Simulation summary

Within HSE06 hybrid DFT, a Ge dangling bond (backed by three Ge) near the interface of SiO2 on Ge(001) (1.1 Å into the Ge from interface 2, total charge +1, reaction: Ge-H → bare Ge + H in a nearby bond) (remark: one path at one site in one model; the products have a lower arrangement; a carrier stays in the bands, so the reacting atoms have another charge; not checked against measurements) is found to have an activation energy for the reverse reaction, E_a,r of 0.57 eV and an energy of the final state relative to the initial state of 1.39 eV. Within RPBE//r2SCAN+rVV10, the reaction Ti(NMe2)4 → Ti(NMe2)3* + NMe2* (dissociative adsorption) on bare Pt(111) surface (1.07 nm² surface cell) (remark: r2SCAN+rVV10 missed its lab check on barriers; a higher saddle may lie on the way; its electronic state is in doubt; other bonds change too; the saddle covers only a later part of the step; the saddle covers only part of the step) is found to have a backward reaction barrier of 0.23 eV. a dangling bond of Si3≡C• type near the SiO₂ interface with both polar faces of 4H-SiC (model 2) (0.8 Å into the 4H-SiC from interface 2, the C face, (000-1), of 4H-SiC against SiO2, total charge 0, reaction: C• + H2 → C-H + H) was studied in HISS (remark: one path at one site in one model; the same calculation in HSE06 missed its lab check), where its activation energy for the reverse reaction, E_a,r equals 0.24 eV. Within RPBE//r2SCAN+rVV10, the etch step (*Si)SiF3 + HF(g) + NH3(g) → *SiH + NH3(g) + SiF4(g) (HF breaking the last Si-Si back bond, with NH3 as the proton's relay; once the site has reacted with 2 HF) on Si(111) whose top-layer Si atoms each carry one H (1.15 nm² surface cell) (remark: r2SCAN+rVV10 missed its lab check on barriers) is found to have a reverse barrier from an intermediate of 2.02 eV. a near-interface Si dangling bond with three O back-bonds at SiO₂/Si-strained Si₀.₅Ge₀.₅(001) (3.6 Å into the amorphous SiO2 from interface 2, total charge 0, reaction: Si-F + H2O → Si-OH + HF) was studied in HISS (remark: one path at one site in one model; the products have a lower arrangement; not checked against measurements), where its activation energy for the reverse reaction, E_a,r equals 0.70 eV and its energy of the final state relative to the initial state equals 0.69 eV. Within RPBE//r2SCAN+rVV10, the reaction WF6 → WF5* + F* (dissociative adsorption) on bare Al(111) surface (1.10 nm² surface cell) (remark: r2SCAN+rVV10 missed its lab check on barriers; a higher saddle may lie on the way; the saddle covers only a later part of the step; the saddle covers only part of the step) is found to have a backward reaction barrier of 0.30 eV. The ligand transfer F* + SiCl4 → Cl* + SiFCl3, which hands Cl to a top In atom (originally bonded to 6 F; already with 1 Cl in place of as many F) on InF3(01-12) (1.17 nm² cell) was studied in RPBE//r2SCAN+rVV10 (remark: r2SCAN+rVV10 missed its lab check on barriers; a lower path may exist; other bonds change too), where its activation energy of the reverse reaction, measured from the adsorbed products equals 1.14 eV. a Si dangling bond (backed by two O and one Si) near the interface of SiO2 on Si0.75Ge0.25(110) strained to Si (1.4 Å into the amorphous SiO2 from interface 1, total charge 0, reaction: Si• + H2S → Si-SH + H) was studied in HISS (remark: one path at one site in one model; the bonds that change differ from those named; the released atom ends up bonded, not free; an end point may not be fully relaxed; more than one step, with one saddle converged; not checked against measurements), where its activation energy for the reverse reaction, E_a,r equals 1.67 eV. The ligand transfer O* + SOCl2 → O-SOCl* + Cl*, which hands Cl to a top Ni atom (originally bonded to 5 O) on clean NiO(100) (1.38 nm² surface cell) was studied in rev-vdW-DF2//r2SCAN+rVV10 (remark: not checked against measurements; a higher saddle may lie on the way; the saddle covers only a later part of the step; the saddle covers only part of the step; the saddle may be that of another motion), where its backward reaction barrier equals 0.07 eV. Within ωB97M-V//r2SCAN+rVV10 with a CCSD(T) cluster correction, the reaction BH3(g) + H* → BH2* + H2(g) (exchange with a surface group; the two bonds swap partners) at a surface Si atom on H-passivated Si(001)-(2×1) with one C atom immediately below the reaction site (2.36 nm² surface cell) (remark: not checked against measurements; a barrierless path may exist; a higher saddle may lie on the way; the saddle covers only a later part of the step; the saddle covers only part of the step; the saddle may be that of another motion) is found to have a reverse reaction barrier relative to the adsorbed product state of 0.07 eV. Within RPBE//r2SCAN+rVV10, the ligand transfer Cl* + Zn(C2H5)2 → C2H5* + ZnCl(C2H5), which hands C2H5 to a top Ni atom (originally bonded to 5 Cl) on NiCl2(10-14) (1.44 nm² cell) (remark: r2SCAN+rVV10 missed its lab check on barriers; a lower path may exist; a spin crossing wasn't calculated; its electronic state is in doubt; the saddle may be that of another motion) is found to have an activation energy of the reverse reaction, measured from the adsorbed products of 0.38 eV. The reaction BH2* → BH* + H* (decomposition of an adsorbed fragment; the group's H moves to a surface C atom that is bonded to its site) at the two atoms of one dimer (C-BH2 and bare C) on diamond(001)-2×1 with H on all other surface sites (1.01 nm² surface cell) was studied in r2SCAN+rVV10 (remark: this method missed its lab check on barriers; other bonds change too; the surface rearranged as it relaxed), where its backward reaction barrier equals 0.79 eV. Within rev-vdW-DF2//r2SCAN+rVV10, the etch step *InCl2 + HCl(g) → *InCl2-Cl + H (on 1 O) (HCl splitting its H-Cl bond; once the site has reacted with 2 HCl) on bare bixbyite In2O3(111) (1.78 nm² cell) (remark: not checked against measurements; other bonds change too; the product isn't quite the equation's; the reference surface relaxed to a lower form) is found to have a ΔE‡_rev of 0.66 eV. The reaction BH3(g) → BH2* + H* (dissociative adsorption) at two neighbouring rebonded atoms at a step's foot (bare Ge and bare Ge) on otherwise H-terminated Si(001)-(2×1) with rebonded SB steps (4.73 nm² surface cell) was studied in rev-vdW-DF2//r2SCAN+rVV10 (remark: r2SCAN+rVV10 missed its lab check on barriers; a higher saddle may lie on the way; the saddle covers only a later part of the step; the saddle covers only part of the step), where its backward reaction barrier equals 0.46 eV. Within r2SCAN+rVV10, the etch step (*N)2(*NH)SiF + HF(g) + NH3(g) → (*N)(*NH)SiF2 + *NH + NH3(g) (HF breaking the Si-N back bond (to *N), with NH3 as the proton's relay) on β-Si₃N₄(0001) passivated by 6.0 NH₂ and 6.0 NH per nm² (1.50 nm² surface cell) (remark: this method missed its lab check on barriers; a higher saddle may lie on the way; the saddle covers only a later part of the step; the saddle covers only part of the step) is found to have an activation energy of the reverse reaction, measured from the adsorbed products of 0.21 eV. a regular aluminum–oxygen bond near the interface of amorphous Al₂O₃ on monolayer MoS₂ (2.1 Å into the amorphous Al2O3 from interface 1, total charge 0, reaction: Al-O + H2 → Al-H + H-O) was studied in HISS (remark: one path at one site in one model; may include a change elsewhere in the stack; the end differs between HSE06 and r2SCAN; not checked against measurements), where its activation energy for the reverse reaction, E_a,r equals 1.46 eV and its energy of the final state relative to the initial state equals 0.26 eV. The etch step (*O)3Si(CH3) + HF(g) + HF(g) → (*O)2SiF(CH3) + *OH + HF(g) (HF breaking the Si-O back bond, with a second HF as the proton's relay) on α-cristobalite SiO₂(101) with 4.9 Si-CH₃ per nm² (1.63 nm² surface cell) was studied in r2SCAN+rVV10 (remark: this method missed its lab check on barriers; a higher saddle may lie on the way; the saddle covers only a later part of the step; the saddle covers only part of the step), where its activation energy of the reverse reaction starting from the adsorbed products equals 0.09 eV. The ligand transfer Cl* + Si(CH3)3(NMe2) → NMe2* + SiCl(CH3)3, which hands NMe2 to a top Hf atom (originally bonded to 4 O and 3 Cl) on chlorinated m-HfO₂(-111) with 9.2 Cl/nm² (1.31 nm² surface cell) was studied in HSE06-D3(BJ)//r2SCAN+rVV10 (remark: r2SCAN+rVV10 missed its lab check on barriers; a far lower form of the product probably exists; a higher saddle may lie on the way; includes the strain of a crowded layer), where its activation energy of the reverse reaction, measured from the adsorbed products equals 1.32 eV. Within HSE06 hybrid DFT, Si dangling bond back-bonded to two Si and one O near the HfSiO₄/Si(001) interface (0.7 Å into the Si from interface 1, the upper (001) face of Si against HfSiO4, total charge -1, reaction: Si-H → H in one of that atom's back bonds) (remark: one path at one site in one model; the end is hardly a minimum; a carrier stays in the bands, so the reacting atoms have another charge; this method missed its lab check) is found to have an activation energy for the reverse reaction, E_a,r of 0.03 eV and an energy of the final state relative to the initial state of 1.99 eV. non-defect Si-O bond near the interface of a-SiO₂ covered by a-Al₂O₃ (0.4 Å into the amorphous Al2O3 from interface 1, total charge 0, reaction: Si-O + H2O → Si-OH + H-O) was studied in HISS (remark: one path at one site in one model; not checked against measurements), where its activation energy for the reverse reaction, E_a,r equals 1.94 eV. Within HSE06 hybrid DFT, an O vacancy near the interface of GeO2 on Ge(001) (model 2) (1.5 Å into the Ge from interface 1, total charge 0, reaction: Ge-Ge + H2O → Ge-OH + H-Ge) (remark: one path at one site in one model; the products have a lower arrangement; not checked against measurements) is found to have an activation energy for the reverse reaction, E_a,r of 0.67 eV and an energy of the final state relative to the initial state of 1.51 eV. Within RPBE//r2SCAN+rVV10, the reaction AlMe2(OiPr) → AlMe(OiPr)* + Me* (dissociative adsorption) on bare Mo(110) surface (1.12 nm² surface cell) (remark: r2SCAN+rVV10 missed its lab check on barriers; a higher saddle may lie on the way; the saddle covers only a later part of the step; the saddle covers only part of the step) is found to have a backward reaction barrier of 0.23 eV. The reaction (O)2Zr(NMe2)2* + H2O → (O)2Zr(NMe2)(OH)* + HNMe2 (co-reactant's ligand exchange; following O-H* + Zr(NMe2)4 → O-Zr(NMe2)3* + HNMe2 and then O-H* + O-Zr(NMe2)3* → (O)2Zr(NMe2)2* + HNMe2; the grafted Zr is bonded to four O of the surface) on hydroxylated m-ZrO₂(-111) with 4.5 bridging OH groups per nm² (1.33 nm² surface cell) was studied in RPBE//r2SCAN+rVV10 (remark: r2SCAN+rVV10 missed its lab check on barriers; a higher saddle may lie on the way; the saddle covers only a later part of the step; the saddle covers only part of the step), where its reverse barrier from an intermediate equals 0.29 eV. a Ge dangling bond (backed by three Ge) near the interface of Al2O3 on Ge(001) (0.7 Å into the Ge from interface 1, the upper (001) face of Ge against Al2O3, total charge 0, reaction: among the atoms of Ge-H + HF, a step that breaks Ge-F, Ge-H, Ge-O, Al-O, O-Al and O-H and forms Ge-O, Ge-O, Ge-F, Al-O, Al-O, Al-F and H-H) was studied in r2SCAN+rVV10 (remark: one path at one site in one model; a more direct path may be much lower; an end point may not be fully relaxed; may include a change elsewhere in the stack; more than one step, with one saddle converged; not checked against measurements), where its activation energy for the reverse reaction, E_a,r equals 1.06 eV. Within r2SCAN+rVV10, the reaction InCH3(g) + H* → InH(CH3)* (insertion in a surface bond) at a surface Al atom on H-passivated AlN(0001) (H-covered to 0.75 monolayer, 1.00 nm² periodic surface cell) (remark: not checked against measurements; a lower path may exist; other bonds change too) is found to have a backward reaction barrier of 1.69 eV. Within HSE06-D3(BJ)//r2SCAN+rVV10, the etch step *GaBr + HBr(g) → *GaBr-Br + H (on 1 As), where Br is shared with Ga (HBr splitting its H-Br bond; once the site has reacted with 1 HBr) on clean GaAs(110) surface (1.35 nm² surface cell) (remark: not checked against measurements; a barrierless path may exist; a higher saddle may lie on the way; the molecule first splits at other atoms; the saddle covers only a later part of the step; the saddle covers only part of the step) is found to have a ΔE‡_rev of 0.02 eV. Within HISS, a threefold As with two Ga and one As neighbour, carrying a dangling bond, near the interface of Al₂O₃ on As-terminated GaAs(001) (1.6 Å into the GaAs from interface 2, the lower As-terminated (001) face of GaAs against Al2O3, total charge 0, reaction: As-H → H in one of that atom's back bonds) (remark: one path at one site in one model; the bonds that change differ from those named; not checked against measurements) is found to have an activation energy for the reverse reaction, E_a,r of 1.39 eV. a near-interface N dangling bond back-bonded to two Si for Si₃N₄ on polar GaN faces (2.4 Å into the amorphous Si3N4 from interface 2, the N face, (000-1), of GaN against Si3N4, total charge +1, reaction: N-H + H on an anion → bare N + H2) was studied in HSE06 hybrid DFT (remark: one path at one site in one model; the atom ends bonded to another, not bare; HSE06 and r2SCAN have different tops; not checked against measurements), where its activation energy for the reverse reaction, E_a,r equals 1.04 eV. The etch step *Sn + *OH + HBr(g) → *Sn-Br + H2O(g) (HBr turning OH into H2O) on hydroxylated rutile SnO2(110), with 4.7 terminal OH and 4.7 bridging OH per nm² (1.29 nm² surface cell) was studied in RPBE//r2SCAN+rVV10 (remark: not checked against measurements; a higher saddle may lie on the way; a lower path may exist; sensitive to the slab's thickness; the saddle covers only a later part of the step; the saddle covers only part of the step), where its activation energy of the reverse reaction starting from the adsorbed products equals 0.94 eV. The reaction Bi (second layer) + Ge (top layer) → Bi (top layer) + Ge (second layer) (direct exchange between the top two layers; the two bonded atoms swap places directly, with no adatom or vacancy to help) on clean germanium-terminated silicon (001) surface, 2×1 (2.36 nm² surface cell) was studied in RPBE//r2SCAN+rVV10 (remark: not checked against measurements; may be too high, as neighbouring dimers tilt alike at a saddle), where its barrier of the reverse reaction, largest rise from a local minimum to a saddle point equals 1.60 eV. The etch step *Ga + *OH + HBr(g) → *Ga-Br + H2O(g) (HBr turning OH into H2O) on GaN(0001) with every outermost Ga singly capped (OH:H₂O = 3:1) (1.05 nm² surface cell) was studied in rev-vdW-DF2//r2SCAN+rVV10 (remark: not checked against measurements; a higher saddle may lie on the way; other bonds change too; the polar slab has an unscreened field; the saddle covers only a later part of the step; the saddle covers only part of the step; the saddle may be that of another motion; the surface is metastable, as it has a lower form), where its activation energy of the reverse reaction, measured from the adsorbed products equals 0.02 eV. Within HISS, a Si dangling bond with mixed back-bonding (two O, one Si) near SiO₂-covered Si(001), model 2 (0.9 Å into the amorphous SiO2 from interface 1, total charge +1, reaction: Si-H → bare Si + H on a nearby anion) (remark: one path at one site in one model; the same calculation in HSE06 missed its lab check) is found to have an activation energy for the reverse reaction, E_a,r of 0.24 eV.